First-principles data

Ta₂N₂PCl (space group Pc)
functional: PBE
cell volume per atom: 14.5 Å^3/atom

NbZrBaNaO₆ (space group F4̄3m)
functional: LDA
electron band mass: 0.46 m_e